Calculated properties

amorphous InGaZnO₄ with a surface OH density of 6.9 nm⁻², Cl atom (bonded to In; accepting an H bond from O; one of 2 alike) of intact adsorbed InCl3, adsorbed at a surface density of 0.86 × 10¹⁴ per cm² by r2SCAN+rVV10 (remark: one small patch, and a learned potential made the glass; the surface is metastable, as it has a lower form; partly dissociated, with a bond stretched by over 18%; a bond of the surface opens) -> bond length d(Cl-In) 2.36 Å, hydrogen-bond distance to the H of the donor O–H group 2.33 Å, perpendicular height above the outermost heavy atom of the adsorbate-free substrate 1.2 Å
amorphous Al2O3 with 7.2 OH per nm², Cl atom (bonded to In, and to Al of the surface) of intact adsorbed InCl3, coverage 0.90 per nm² by r2SCAN+rVV10 (remark: one small patch, and a learned potential made the glass; the surface is metastable, as it has a lower form; a bond of the surface opens) -> bond length d(Cl-In) 2.66 Å, length of the Cl-Al bond to the substrate 2.31 Å, perpendicular height above the outermost heavy atom of the adsorbate-free substrate 0.3 Å
bare NiAl(110), Cl atom (bonded to In) of intact adsorbed InCl3, coverage 1.08 per nm² by r2SCAN+rVV10 -> bond length d(Cl-In) 2.32 Å, perpendicular height above the outermost heavy atom of the adsorbate-free substrate 4.3 Å